Simulation summary

Compound & Symmetry & Case & Functional & Remark & E$_{form}$ [eV per atom] & observed \\
\hline
Ca2Hg3Sn & R-3m & - & DFT (PBE) & - & -0.35 & - \\
NbCu & No. 166 & - & rSCAN & doubtful: it includes the strain energy of another functional's geometry & 0.27 & - \\
ScLuAl$_2$O$_6$ & No. 121 & - & DFT (PBE) & - & -3.14 & - \\
ZnSnO$_2$ & No. 129 & - & r²SCAN+rVV10 & - & -1.34 & - \\
ZrHfSiGe & Pmmm & - & DFT (PBEsol) & - & -0.59 & - \\
SiC & No. 166 & - & PET-OMAD-S (machine-learned potential) & - & 0.03 & SiC (phase not stated): formation enthalpy = -65.3 kJ/mol (298 K) \\
Ag$_6$Mn$_2$O$_7$ & No. 13 & - & PBE+U & - & -0.74 & - \\
Mg$_3$ZnS$_4$ & No. 8 & - & SevenNet-l3i5 (machine-learned potential) & - & -1.26 & - \\
In6Se7 & P21/m & - & AM05 & doubtful: it includes the strain energy of another functional's geometry & -0.47 & - \\
TiMo4Cr3N8 & P3m1 & - & MACE-MPA-0 (machine-learned potential) & - & -0.56 & - \\
HfTaSi$_2$ & No. 47 & - & DFT (PBEsol) & - & -0.41 & - \\
TiNiSi4 & P4/mmm & - & DFT (PBEsol) & - & -0.45 & - \\
zinc-blende SiGe & - & - & DFT (PBEsol) & - & 0.02 & - \\
IrPtNi2Si4 & Pm & - & DFT (PBEsol) & - & -0.68 & - \\
Zn$_2$InScO$_5$ & No. 194 & - & r2SCAN meta-GGA & doubtful: it includes the strain energy of another functional's geometry & -2.26 & - \\
Ge$_4$S$_5$Te$_3$ & No. 8 & - & PBE+SOC & doubtful: it includes the strain energy of another functional's geometry & -0.03 & - \\
Ti$_2$AlSn & No. 194 & - & DFT (PBE) & doubtful: it includes the strain energy of another functional's geometry & -0.16 & - \\
HoMo$_3$Ni$_9$ & No. 44 & - & DFT (PBE) & - & -0.16 & - \\
PtNi$_3$Pb$_4$ & No. 160 & - & MACE-MPA-0 (machine-learned potential) & - & 0.12 & - \\
Mg$_3$Zn$_5$Te$_8$ & No. 6 & - & PET-MAD-S 1.6 (machine-learned potential) & - & -0.77 & - \\
TaTiN$_2$ & No. 174 & - & PW91 & - & -1.62 & - \\
Nd$_2$Ni$_6$As$_5$ & No. 139 & - & DFT (PBE) & - & -0.65 & - \\
Al$_2$SbBi & No. 6 & Pm-ordered, unlike-pair fraction 56% & PET-OMat-S (machine-learned potential) & - & -0.02 & - \\
IrRhAl$_2$ & No. 123 & - & DFT-LDA & - & -1.00 & - \\
GeSi$_3$O$_8$ & No. 10 & - & DFT (PBEsol) & - & -2.55 & - \\
RuNi$_2$Ga & No. 225 & - & MACE-MPA-0 (machine-learned potential) & - & -0.01 & - \\
Ti$_2$RuCu & No. 11 & - & PET-OMat-S (machine-learned potential) & - & -0.21 & - \\
VNbC$_2$ & No. 187 & - & DFT (PBEsol) & - & -0.34 & - \\
SnGeCSe & R3m & - & PBE+D3(BJ) & - & 0.73 & - \\
YGaAl$_2$N$_4$ & No. 156 & - & MACE-MPA-0 (machine-learned potential) & - & -1.08 & - \\
AlBP$_2$ & No. 156 & - & PET-MAD-S 1.6 (machine-learned potential) & doubtful: it includes the strain energy of another functional's geometry & 0.02 & - \\
ScAuGe & No. 186 & - & LAK & doubtful: it includes the strain energy of another functional's geometry & -0.66 & - \\